{"formula": "Cl6 Cr1 K2", "sg": "Fm3̄m", "xc": "HSE06", "theoretical band gap [eV]": 1.20}